compound & symmetry & theory & depth of the n-type pinning level below the bottom of the conduction band [eV] \\
\hline
InRb₃Sb₂ & No. 72 & the study of doping limits (r2SCAN, against HSE06's band edges) & -0.24 \\
In₂ScTl₃Se₆ & No. 12 & the study of doping limits (r2SCAN+rVV10, against HSE06's band edges) & -0.38 \\